When the (0 1 0) surface of SnGeO$_{4}$ [P2$_{1}$2$_{1}$2] (7.7 Å film) is calculated with PBE+D3(BJ), the ionization potential is 7.17 eV. When the $\mathrm{As_{P}}$ defect (next to 3 Zn and 6 Zr) in ZrZnP [P31m] (1 in 9) is calculated with GGA-PBE, the density of states within about 0.4 eV of the Fermi level is 0.536 states/eV per atom. We ran GGA-PBE on Ta$_{2}$NbGe$_{6}$ [C222] and found that its density of states within about 0.4 eV of the Fermi level is 0.334 states/eV per atom. When a sheet of 1T-SnSe$_{2}$ [P$\bar{3}$m1] (4 layers) is calculated with RPBE+D3, the computed band gap is 0.66 eV. Measurements on bulk SnSe2 (CdI2 type (C6), P-3m1) find a band gap of 1.0 eV (indirect). When the (1 0 0) surface of orthorhombic IrSi (5.6 Å film) is calculated with r²SCAN (remark: doubtful: it includes the strain energy of another functional's geometry), the surface energy is 2.73 J/m². We ran GGA-PBE on the (11-20) surface of NiHI [P63/mmc] (8.8 Å film) and found that its surface energy is 0.23 J/m². We ran MACE-MPA-0 (machine-learned potential) on a neutral O interstitial in GeSi3 [P-4m2] (32-atom cell, Ge-rich) (remark: doubtful) and found that its formation energy is -2.60 eV. When a sheet of In$_{4}$Te$_{2}$SeS is calculated with r²SCAN, the electron affinity is 4.18 eV. When the (0 0 1) surface of Hf$_{3}$C$_{2}$N [I4/mmm] (13.7 Å film) is calculated with GGA-PBEsol, the mean distance to the nearest neighbour is 2.221 Å, the distance between the film's outermost nuclei is 11.37 Å and the shortest distance between two atoms is 2.141 Å. When InAl$_{3}$O$_{6}$ [R3] is calculated with PBEsol+D3(BJ), the mean electron effective mass is 0.34 electron masses. When the (0 1 0) surface of In$_{3}$GaN$_{4}$ [Cm] (6.9 Å film) is calculated with GGA-PBEsol, the ionization potential is 5.48 eV. When BaSrSi$_{4}$ [I$\bar{4}$m2] is calculated with GGA-PBEsol, the density of states within about 0.4 eV of the Fermi level is 0.307 states/eV per atom. We ran r2SCAN+D3(BJ) on BiSbSeTe2 [Pm] and found that its computed widest gap near the Fermi level is 0.387 eV and its computed gap between filled and empty levels is 0.387 eV. When BaSrHfSnO6 [P2/m] is calculated with HSE06@PBE, the computed band gap is 5.23 eV. We ran LAK on the $\mathrm{Ca_{K}}$ defect (12-fold site) in K$_{3}$NbO$_{8}$ [I$\bar{4}$2m] (16.7% Ca) and found that its net spin moment of the cell is 1 μB and its largest spin moment on one atom is 0.428 μB. When the $\mathrm{Ge_{Pt}}^{0}$ defect in half-Heusler TiPtGe (24-atom cell, from the pure elements) is calculated with LAK (remark: doubtful: it includes the strain energy of another functional's geometry), the formation energy is 5.37 eV. We ran r²SCAN on a neutral Ni vacancy in Ni2Si [Fm-3m] (24-atom cell) (remark: doubtful) and found that its density of states within about 0.4 eV of the Fermi level is 0.509 states/eV per atom. When the (11$\bar{2}$0) surface of TlAlPAs [P3m1] (8.2 Å film) is calculated with r²SCAN, the ionization potential is 5.34 eV. We ran LDA on the (0 0 1) surface of rock salt BaO [Fm$\bar{3}$m] (13.7 Å film) (remark: doubtful: it includes the strain energy of another functional's geometry) and found that its surface energy is 0.48 J/m². When Sc substituting for Ti (next to 5 Ge, 5 Si and 4 Ti) in TiGeSi [P2] (8.33% Sc) is calculated with GGA-PBE, the lattice constant a is 4.944 Å, the lattice constant b is 8.502 Å, the lattice constant c is 5.024 Å, the mean distance from the doped site to its 14 nearest neighbours is 2.937 Å and the change in volume per atom is 1.224 %. We ran BLYP on Mo$_{8}$MnCoPt$_{2}$Ni$_{4}$ [I4/mmm] (remark: doubtful: it includes the strain energy of another functional's geometry) and found that its formation energy is 0.00 eV per atom. When the $\mathrm{Ga_{Al}}$ defect (site 1 of 5) in Al$_{5}$P$_{3}$As$_{2}$ [R3m] (1 in 15) is calculated with MS2, the computed widest gap near the Fermi level is 1.657 eV and the computed gap between filled and empty levels is 1.657 eV. When WNi [P4/mmm] is calculated with PET-OMat-S (machine-learned potential), the volume is 13.4 Å³ per atom. We ran r²SCAN on Ta substituting for Sc in B2 ScAl [Pm-3m] (1 in 16) and found that its density of states within about 0.4 eV of the Fermi level is 0.516 states/eV per atom.